When substitutional bromine on the tellurium site in CdPbTe<sub>2</sub> in R-3m, no. 166 (substituted fraction x = 1/14) is calculated with GGA-PBEsol, the theoretical energy gap between occupied and unoccupied states is 0.000 eV.
When a neutral Cu interstitial in ordered InTe0.25Se0.25S0.5 in P3m1 (32-atom supercell, -1.5% in-plane biaxial strain, (0001)-oriented in the ordered crystal's frame) is calculated with PBE+D3(BJ), the theoretical energy gap between occupied and unoccupied states is 0.000 eV.